DFT results

TiV5 (C2/m), Hf substituting for Ti, 1 in 4; r2SCAN; DOS near EF (about ±0.4 eV) 1.501 states/eV per atom